Simulation summary

## Ba2BiInSe5 [Cmc21]
DFT (r2SCAN) results
E_f: -1.45 eV per atom

## Eu3S4 [I-43d]
B3LYP results
E_f: -1.99 eV per atom